| compound | space group | system | theory | remark | result |
|---|---|---|---|---|---|
| a bilayer of α-In2Se3 (fourfold side down) on α-In2Se3 (fourfold side up) in AcBbA BcCaB stacking | - | at +4% biaxial strain, sites lettered from the bottom, anions in capitals | HSE06 on r2SCAN+rVV10 geometries | not checked against measurements | mean electrostatic potential at the upper layer's atoms minus the lower's 31.6 mV |
| amorphous In-Ga oxide (In:Ga = 1:5) | - | Ga atom (bonded to 4 O; 3.41 Å from the defect) at an O vacancy (charge 0; the missing O was bonded to 3 Ga; nearest metals Ga at 1.5 Å, Ga at 1.6 Å, Ga at 2.3 Å, In at 3.1 Å and Ga at 3.4 Å) | r2SCAN | not checked against measurements; a learned potential made the glass; with the core hole its sign may differ | initial-state Ga 1s binding-energy shift (relative to its element's mean in the defect-free film) 0.12 eV; initial-state Ga 1s binding-energy shift (relative to the same atom without the defect) 0.17 eV |
| clean (111) surface of iridium | - | N atom (bonded to N and C, and to Ir of the surface) of intact adsorbed benzotriazole, coverage 0.98 per nm² | r2SCAN+rVV10 | - | bond length N-N 1.37 Å; bond length N-C 1.39 Å; bond length N-Ir (to the surface) 2.15 Å; height above the adsorbate-free surface's top heavy atom 2.0 Å |
| the reaction cyclo[C(CF3)CHC(CF3)OSiO]* → SiOC(CF3)(CHC(CF3)(O))* on Rh(211) | - | - | rev-vdW-DF2 | this method missed its lab check | activation barrier from the adsorbed reactant 0.49 eV |
| hydrogen-passivated silicon (001) 2×1 surface at −1.5% strain parallel to the surface | - | reaction SiCl2(g) + H* → SiHCl2* (insertion in a surface bond) at a surface Si atom, 2.29 nm² cell | r2SCAN+rVV10 | not checked against measurements | activation barrier (from the adsorbed state) 0.53 eV; transition-state energy (relative to the separated reactants) -0.06 eV; reverse barrier 1.95 eV; overall barrier (largest rise from any state to a later one) 0.53 eV |
| SiHOCH(CH2N(CH3)2)(CH3)* → SiOCH(CH2N(CH3)2)(CH3)* + H* on the Ni-terminated δ-Ni2Si(100) surface (b < a < c) | - | - | optB88-vdW//rev-vdW-DF2 | not checked against measurements | reaction energy (each species adsorbed separately) 0.08 eV |
| bare (101) face of anatase-phase TiO2 | - | reaction Hf(NMe2)3* → Hf(NMe2)2* + NMe2* (further dissociation; following Hf(NMe2)4 → Hf(NMe2)3* + NMe2*; the grafted Hf is bonded to three O of the surface), 1.16 nm² cell | transition-state theory on HSE06-D3(BJ)//r2SCAN+rVV10 | not checked against measurements | log10 of the rate constant of crossing the barrier in s⁻¹ (100 °C) -22.0; log10 of the rate constant of crossing the barrier in s⁻¹ (200 °C) -14.6; log10 of the rate constant of crossing the barrier in s⁻¹ (300 °C) -9.8; log10 of the rate constant of crossing the barrier in s⁻¹ (400 °C) -6.4 |
| Ni adatom defect in free-standing monolayer MoS2 (2H phase) | - | - | HSE06 | a hybrid suits the metal reservoir poorly; not checked against measurements | formation energy when neutral (from fcc Ni) 1.49 eV |
| one nickel atom on a suspended hexagonal BN single layer with one nitrogen monovacancy | - | where it lands from below | r2SCAN+rVV10 | - | Bader charge of Ni -0.58 e; Hirshfeld moment of Ni 0.59 μB; net spin moment 1 μB; shortest Ni-B distance 1.88 Å |
| baddeleyite-type HfO2 | - | cadmium replacing hafnium (CdHf), net spin 1 μB at charge -1 and 0 μB at charge -2 | HSE06 | one charge is never the lowest (negative U) | transition level above valence band (-1/-2) 1.10 eV; transition level below conduction band (-1/-2) 4.62 eV |
| amorphous InGaZnO4 (cooled at 3 K/ps) | - | O atom (bonded to 1 In and 2 Ga; 1.84 Å from the defect) at interstitial H (charge +1; as a hydroxyl; nearest metals Ga at 2.3 Å, Ga at 2.4 Å, In at 2.6 Å, Ga at 3.0 Å and Ga at 3.0 Å) | r2SCAN | such values missed their lab check; a learned potential made the glass | quadrupole coupling C_Q of ¹⁷O 5.04 MHz; field-gradient asymmetry η 0.04 |
| (0001) surface of α-quartz (SiO2) with 9.7 geminal silanol groups per nm² | - | O atom (bonded to Mo) of intact adsorbed MoOCl4, coverage 0.70 per nm² | r2SCAN on r2SCAN+rVV10 geometries | - | Bader charge of O (ground state) -0.64 e |
| B2 Ge1 Mg2 Rh5 | P4/mbm | r2SCAN structure | HSE06 | - | mean Fermi velocity 5.94 ×10⁵ m/s |
| gas-phase reaction VO(OiPr)3 + NH3 → VO(NH2)(OiPr)2 + iPrOH | - | - | transition-state theory on ωB97M-V//PBE0-D3(BJ) | not checked against measurements; the barrier from the reactants' complex may be much higher | log10 of the rate per molecule in s⁻¹ under 100 Pa of the co-reactant (200 °C) -6.4; log10 of the rate per molecule in s⁻¹ under 100 Pa of the co-reactant (300 °C) -4.8; log10 of the rate per molecule in s⁻¹ under 100 Pa of the co-reactant (400 °C) -3.6 |
| Re | P6_3/mmc | copper diffusion via vacancies, on Re's site, paired with a vacancy of Re | optB86b-vdW on r2SCAN geometries | the same calculation in r2SCAN missed its lab check on differences between solutes | activation energy of diffusion with equilibrium vacancies 4.96 eV; activation energy of diffusion at a fixed vacancy concentration 1.63 eV |
| N1 Ti1 | Fm-3m | under a constant hydrostatic pressure of 8 GPa, in tension along [100], other stresses relaxed, stress and strain counted from the hydrostatic state | r2SCAN | past the first instability in r2SCAN | shortest Ti-N distance (among the unstrained crystal's neighbours, at the highest stress) 2.05 Å; longest Ti-N distance (among the unstrained crystal's neighbours, at the highest stress) 2.41 Å |
| the reactant complex of the gas-phase reaction Si(CH3)3(OCH3) + Si(OH)(OSiH3)3 → Si(OH)(CH3)3 + Si(OCH3)(OSiH3)3 | - | singlet; second reactant: a molecular model of a lone silanol; surface modeled: silica | ωB97X-D3(BJ) | - | Si-O distance (longer bond that the reaction forms) 3.81 Å; Si-O Mayer bond order (longer bond that the reaction forms) 0.00 |
| Nb1 Pt1 Si1 | Pnma | r2SCAN structure, axes b < a < c | r2SCAN | - | ballistic conductance per area (across the (111) plane) 0.380 ×10¹⁵ S/m² |
| amorphous InGaZnO_x (In/Ga/Zn molar ratio 2/3/1) | - | O atom (bonded to 3 In; 3.57 Å from the defect) at an O vacancy (charge 0; the missing O was bonded to 1 In and 2 Ga; nearest metals Ga at 1.5 Å, Ga at 1.5 Å, In at 2.3 Å, Ga at 2.7 Å and Ga at 3.5 Å) | r2SCAN | such values missed their lab check; a learned potential made the glass | quadrupole coupling C_Q of ¹⁷O 3.44 MHz; field-gradient asymmetry η 0.49 |
| Pd5 Sr1 | P6/mmm | - | PBEsol + Boltzmann transport | the same calculation in r2SCAN missed its lab check | electron mean free path at 295 K, as ρλ over the phonon-limited resistivity (along a) 6.16 nm; electron mean free path at 295 K, as ρλ over the phonon-limited resistivity (along c) 4.69 nm; current-weighted electron mean free path at 295 K (along a) 7.33 nm; current-weighted electron mean free path at 295 K (along c) 5.21 nm |
| gaseous Rh(CO)(PF3) | - | name: carbonyl(trifluorophosphine)rhodium | ωB97M-V//ωB97X-D3(BJ) | not checked against measurements; spin-contaminated | vertical ionization energy 8.09 eV |
| Rh1 Si1 Ti1 | Pnma | r2SCAN structure, axes b < a < c | PBEsol + Boltzmann transport with a constant mean free path | not checked against measurements | transverse orbital magnetoresistance Δρ/ρ (averaged over three axes, with field times mean free path at 100 T nm) 1.3 %; transverse orbital magnetoresistance Δρ/ρ (averaged over three axes, with field times mean free path at 1000 T nm) 36 %; longitudinal orbital magnetoresistance Δρ/ρ (averaged over three axes, with field times mean free path at 100 T nm) 0.78 %; longitudinal orbital magnetoresistance Δρ/ρ (averaged over three axes, with field times mean free path at 1000 T nm) 17 % |
| reaction of TiI4 with CH3OH to form Ti(CH3O)I3 and HI in the gas phase | - | - | ωB97X-D3(BJ) | - | activation entropy at 298 K and 1 bar (from separated reactants, singlet path) -130.6 J/(mol K); zero-point contribution to the activation enthalpy (from separated reactants, singlet path) -13.8 kJ/mol |
| argutite (GeO2) | - | oxygen-site vacancy (VO), charge +1, spin 1/2, about C2v symmetry, nucleus: Ge with 6 O at 1.87 to 1.91 Å, 3.42 Å from the atom with the most spin, mean of 4 alike | r2SCAN on HSE06 geometries | this charge is never the stable one | quadrupole coupling eQVzz/h of ⁷³Ge 15.6 MHz; net spin on the atom (in its Voronoi cell) 0.004 electrons |
| gaseous SeI3 | - | name: selenium triiodide | ωB97X-D3(BJ) | - | harmonic wavenumber (mode 1 of 6 in ascending order) 41 cm-1; harmonic wavenumber (mode 2 of 6 in ascending order) 59 cm-1; harmonic wavenumber (mode 3 of 6 in ascending order) 77 cm-1; harmonic wavenumber (mode 4 of 6 in ascending order) 106 cm-1; harmonic wavenumber (mode 5 of 6 in ascending order) 168 cm-1; harmonic wavenumber (mode 6 of 6 in ascending order) 277 cm-1 |
| removal of one fluorine atom from an isolated TeHF molecule to leave TeH | - | - | B2GP-PLYP-D3(BJ)//ωB97X-D3(BJ) | not checked against measurements | bond dissociation energy at 0 K 3.31 eV |
| reactant adduct in the vapor-phase ligand-exchange step SiCl(CH3)3 + AlCl3 → SiCl2(CH3)2 + Al(CH3)Cl2 | - | singlet | PW6B95-D3(BJ)//ωB97X-D3(BJ) | not checked against measurements | enthalpy at 298 K relative to the separated reactants -71.8 kJ/mol |
| Mg and Si co-doped wurtzite AlN (12.5% and 12.5% of cation sites, respectively) | - | stress-free, one quasi-random Al36Mg6Si6N48 cell | HSE06 | - | static permittivity perpendicular to c (at fixed strain) 8.02; static permittivity along c (at fixed strain) 9.36 |
| one Re atom adsorbed on free-standing monolayer h-BN with a six-atom (one-ring) hole whose 6 rim atoms are each capped by one H | - | - | RPBE on r2SCAN+rVV10 geometries | not checked against measurements; the path didn't fully converge; a trap on the path costs more to leave | barrier to pass through the sheet from where it lands 0.11 eV |
| reaction of AlF* with H* forming Al* and HF* on Al/Co-terminated CoAl(110) | - | - | rev-vdW-DF2 | this method puts whole depositions too far uphill | reaction energy (each species adsorbed separately) 2.71 eV |
| gaseous BBr2I⁻ | - | doublet, anion of: dibromoiodoborane | ωB97X-D3(BJ) | - | Hirshfeld charge on the B atom -0.17 e; Hirshfeld charge on each Br atom -0.27 e; Hirshfeld charge on the I atom -0.29 e; Hirshfeld spin population on the B atom 0.65; Hirshfeld spin population on each Br atom 0.11; Hirshfeld spin population on the I atom 0.13 |
| interstitial F impurity at the asymmetric Σ75 grain boundary (3 -4 0)/(2 -11 10) of bcc Mo, misorientation angle 52.2° | - | site ranked 3 of 129 from the most stable by a learned potential, 0.67 solute atoms per nm² | PBEsol | not checked against measurements | segregation energy from its most stable site in bulk Mo (negative if bound) -2.75 eV |